Crystal  Space group  Theory  Volume [Å³ per atom]
barium lead zirconium oxide (BaPbZr₂O₆)  #25  DFT (PBE)  15.1